## (110) ZnF2, reaction Zn* + 2 F* + PEt3(g) → Zn vacancy + ZnF2(PEt3)(g) at a top Zn atom (originally bonded to 5 F), 1.65 nm² supercell
ωB97M-V//r²SCAN+rVV10 results
remark: not checked against measurements
overall ΔE per removed atom: 2.71 eV

## CuAu-I ordered InGaAs2 (P-4m2), ruthenium atom occupying a gallium lattice site, spin magnetic moments of 0 and 1 μB in charge states +1 and 0, respectively
HSE06 results
remark: such values missed their lab check
reorganization energy in charge state +1, from the optimized geometry of charge state 0: 0.20 eV
Huang–Rhys factor in charge state +1, starting from the geometry of charge state 0: 16
ħΩ (charge +1, +1/0 configuration coordinate): 12 meV
reorganization energy in charge state 0, from the optimized geometry of charge state +1: 0.19 eV
Huang–Rhys factor in charge state 0, starting from the geometry of charge state +1: 15
ħΩ (charge 0, +1/0 configuration coordinate): 12 meV

## reaction Ir(CH2CHCHCH2)(Cp)* → Ir(cyclo[CCHCHCHCH])(CH2CHCHCH2)* + H* on Ir(111)
harmonic transition-state theory on r²SCAN+rVV10//rev-vdW-DF2 results
remark: the same calculation in rev-vdW-DF2 missed its lab check on barriers; an adsorbate's ring lies on the surface, and has nearly left its metal
300 °C reverse rate constant per site at unit coverages, log10(k/s⁻¹): -20.1

## tetragonal strontium titanium trioxide (I4/mcm), silver atom occupying a titanium lattice site, spin magnetic moments of 1 and 0 μB in charge states -2 and -3, respectively
HISS + one-dimensional multiphonon theory with HSE06 coupling results
remark: depends on the cell's size; may include a distortion of the host itself; from an extrapolated curve; other routes probably dominate; such values missed their lab check badly, and real capture can be far faster
direct multiphonon-emission cross section for valence-band hole capture at 300 K, q = -3: 1.2e-20 cm²

## amorphous In-Ga-Zn oxide (In:Ga:Zn = 2:1:2), Ga atom (bonded to 5 O; 3.38 Å from the defect) at an O vacancy holding two H (charge +2; as one H on metal and a hydroxyl; the missing O was bonded to 2 In and 1 Zn; nearest metals In at 1.8 Å, Zn at 2.5 Å, Zn at 2.7 Å, In at 2.8 Å and Zn at 3.2 Å)
r²SCAN results
remark: not checked against measurements; a learned potential made the glass; the structure isn't a minimum in HSE06; includes a lasting rearrangement of the glass; without the cell's charged background, about 0.2 eV higher per unit of positive charge; with the core hole its sign may differ
ΔEB(Ga 1s, initial state) with respect to the pristine-film Ga average: 0.26 eV
Ga 1s BE shift (initial state only, same atom, defective minus pristine): 0.08 eV

## TiTaN2 (I41/amd), O migration by the interstitial mechanism, on the way O takes a site of N and pushes that atom out, in the fastest direction, along [001]
RPBE + harmonic transition-state theory on rescaled r²SCAN geometries and vibrations results
remark: not checked against measurements; the real crystal is probably full of vacancies, unlike this ideal one; one saddle of the network is mostly a move of host atoms, with an assumed prefactor; most of the impurity would be trapped at vacancies, so a measured diffusivity would be lower
log10 diffusivity (m²/s, T = 100 °C): -22.4
log10 diffusivity (m²/s, T = 400 °C): -15.3
log10 diffusivity (m²/s, T = 800 °C): -12.0
diffusion activation energy Q (from the slope of the Arrhenius plot at 400 °C): 1.18 eV
log₁₀[D₀/(m² s⁻¹)] at 400 °C: -6.5

## gas-phase dissociation MgCp(vinyl)⁺ → MgCp⁺ + C2H3
ωB97M-V//ωB97X-D3(BJ) results
remark: not checked against measurements
D(0 K): 1.41 eV

## Ir in place of one Ru atom 3.0 Å below the Ru(10-10) surface
rev-vdW-DF2 results
height of the iridium atom over the uppermost atoms of the pristine surface: -3.01 angstrom
distance of Ir from the ideal lattice position: 0.01 angstrom
r(Ir–nearest Ru): 2.66 angstrom
Ir Bader charge: -0.33 e
max. host atom displacement: 0.02 angstrom

## zinc-blende ZnTe, platinum atom occupying a zinc lattice site
HSE06 results
d_min(Pt–Te), q = +1: 2.61 angstrom
Pt off-site displacement, q = +1: 0.16 angstrom
d_min(Pt–Te), q = 0: 2.58 angstrom
Pt off-site displacement, q = 0: 0.22 angstrom
d_min(Pt–Te), q = -1: 2.60 angstrom
Pt off-site displacement, q = -1: 0.10 angstrom

## amorphous In-Ga-Zn oxide (In:Ga:Zn = 3:1:1), O atom (bonded to 3 In; to 4 In without the defect; 1.58 Å from the defect) at interstitial H (charge -1; as a hydroxyl; nearest metals In at 2.3 Å, Zn at 2.3 Å, Zn at 2.6 Å, In at 2.7 Å and In at 2.8 Å)
r²SCAN results
remark: such values missed their lab check; a learned potential made the glass; it may ionize in a larger cell; metals trap two of the electrons, and in HSE06 such forms are almost never as stable as charge +1
¹⁷O QCC (C_Q): 2.87 MHz
electric field gradient asymmetry parameter: 0.60

## a single Nb adatom at a B step (with a triangular microfacet) of Cu(111)
transition-state theory on RPBE with r²SCAN+rVV10's prefactor results
remark: the same calculation in r2SCAN+rVV10 missed its lab check on barriers; the adatom is metastable, as it's lower once it enters or rearranges the surface; functionals disagree on its spin
per-path rate constant for interlayer hopping down the step at 25 °C: 0.049 s⁻¹
per-path rate constant for interlayer hopping down the step at 100 °C: 27 s⁻¹
per-path rate constant for interlayer hopping down the step at 250 °C: 34000 s⁻¹
per-path rate constant for interlayer hopping down the step at 400 °C: 1.8e+06 s⁻¹

## fluorinated monoclinic ZrO2(-111), with 18.0 F per nm², reaction Zr* + 4 F* + 3 H(Me2amd)(g) → Zr vacancy + ZrF(Me2amd)3(g) + 3 HF(g) (Me2amd = N,N'-dimethylacetamidinate) at a top Zr atom (originally bonded to 6 F; already out on the surface, 6.4 Å from its lattice site), in a rebuilt form of the surface, 1.33 nm² cell
HSE06-D3(BJ)//r²SCAN+rVV10 results
remark: r2SCAN+rVV10 missed its lab check on which materials etch; the surface has many rebuilt forms, and lower ones may exist; the surface is metastable, as it has a lower form
overall ΔE per removed atom: 3.76 eV

## Al(111) (clean surface), O atom (bonded to C, and to Al of the surface; one of 2 alike) of intact adsorbed CO2, adsorbed at an areal density of 0.91/nm²
r²SCAN+rVV10 results
remark: at best metastable, as a reacted form is lower
bonded O–C distance: 1.30 angstrom
interatomic distance of the O-Al bond (adsorbate to substrate): 1.85 angstrom
Δz above the uppermost heavy atom of the adsorbate-free surface: 1.9 angstrom

## ligand redistribution AlH(CH3)2(g) + SnCl4(g) → AlH(CH3)Cl(g) + Sn(CH3)Cl3(g)
ωB97X-D3(BJ) results
entropy of reaction at 298 K and 1 bar: 13.1 J/(mol K)
reaction zero-point energy change ΔE_ZPE: 4.4 kJ mol⁻¹

## H at the Σ9 symmetric tilt boundary with GB plane (221) and tilt axis [1-10] in bcc W, solute coverage of one atom per 0.90 nm²
RPBE results
remark: only its sign in r2SCAN was checked against measurements
Rice-Wang ΔW_sep per solute, no solute migration to a better surface site after cleavage (< 0 embrittling): -0.68 eV

## La on Pt's site in free-standing monolayer 1T-PtSe2
HSE06 results
remark: a charge is only barely stable; such values missed their lab check
ε(1+/0) − Ev: 0.13 eV
Ec − ε(1+/0): 1.85 eV
ε(+1/0) vs. vacuum: -6.00 eV

## a-InGaZnO (In:Ga:Zn = 4:1:1), O atom (bonded to 2 In and 1 Ga at 1.85 to 2.13 Å), sample 7, generated by quenching, no defect introduced
HSE06 on r²SCAN geometries results
remark: such values missed their lab check; a learned potential made the glass
¹⁷O QCC (C_Q): 5.36 MHz

## ligand redistribution TiH2Cl2(g) + SiH4(g) → TiH3Cl(g) + SiH3Cl(g)
r²SCAN-D4//ωB97X-D3(BJ) results
remark: not checked against measurements
298 K reaction enthalpy: 130.9 kJ mol⁻¹

## (111) face of silicon in which each topmost atom carries one CH3, Ru atom (in HO2Ru; bonded to H and 2 O, and to C of the surface) of reacted RuO4 (split into HORu (with H from the slab, on C) and 3 × O (on Si)), adsorbed at an areal density of 0.87/nm²
HSE06 ΔSCF on r²SCAN+rVV10 geometries results
remark: not checked against measurements; other products may be lower; less sure, as electrons probably drifted into a level that the hole pulls down; less sure for a transition metal in a compound
ruthenium 3d5/2 core-electron binding energy shift (ΔCEBE) from Ru bonded to 4 O in gaseous RuO4: -10.72 eV

## the aqueous reaction Si(OH)2(CH3)(OSiH3) + NH2OH → CH4 + Si(OH)2(ONH2)(OSiH3), undissociated molecules at 1 mol/L in pure water, no explicit solvent
ωB97M-V/SMD//B3LYP-D4 results
remark: checked against only a few measurements
change in Gibbs energy on reaction at 25 °C: -86.0 kJ mol⁻¹
reaction electronic energy: -88.4 kJ mol⁻¹

## beta-trisilicon tetranitride, aluminum–vacancy complex (Al_Si–V_N), 3-fold Si-coordinated N site, mean distance 1.73 Å, total magnetic moment 0 μB for q = +2 and 1 μB for q = +1
HSE06 + one-dimensional multiphonon theory results
remark: one charge is never the lowest (negative U); such values missed their lab check badly, and real capture can be far faster
direct multiphonon-emission cross section for valence-band hole capture at 300 K, q = +1: 2.3e-21 cm²
direct multiphonon-emission cross section for valence-band hole capture at 150 K, q = +1: 1.4e-22 cm²
direct multiphonon-emission cross section for valence-band hole capture at 450 K, q = +1: 8e-21 cm²
direct multiphonon hole capture coefficient at 300 K for the defect in charge state +1: 2.6e-14 cm³/s
activation energy of the hole capture cross section near 300 K for charge state +1: 0.09 eV

## amorphous ternary oxide containing indium and gallium in a mole ratio of 1 to 5, O atom (bonded to 1 In and 2 Ga; 2.68 Å from the defect) at an O vacancy holding one H (charge -1; as H on metal; the missing O was bonded to 1 In and 2 Ga; nearest metals Ga at 1.8 Å, In at 2.1 Å, Ga at 2.1 Å, Ga at 3.4 Å and Ga at 3.6 Å)
HSE06 on r²SCAN geometries results
remark: such values missed their lab check; a learned potential made the glass; metals trap two of the electrons, and in HSE06 such forms are almost never as stable as charge +1
¹⁷O QCC (C_Q): 5.16 MHz

## adlayer of Me-amd on Al/Cu-terminated θ-CuAl2(101), 1.41 nm² cell, Me-amd: N,N'-dimethylacetamidinate
RPBE//rev-vdW-DF2 results
remark: not checked against measurements; the surface itself rearranges; may be far too high, as forms that rebuild the surface were set aside
average formation energy per adsorbate at a coverage of 5.0 nm⁻², relative to gas-phase CH4, NH3 and H2: 6.89 eV

## wurtzite AlN (P63mc), Ga on Al's site next to a vacancy of Al, charge -2, spin 1/2, about Cs symmetry, nucleus: N with 4 Al at 1.89 to 1.90 Å, 2.89 Å from the atom with the most spin, mean of 2 alike
PBEsol on HSE06 geometries results
a_iso(¹⁴N): 2.65 MHz
axial part b of the ¹⁴N hyperfine interaction (A∥ = a_iso + 2b): 2.21 MHz
¹⁴N quadrupole coupling constant e²qQ/h: -0.07 MHz
atomic spin population (Voronoi partitioning): 0.040 electrons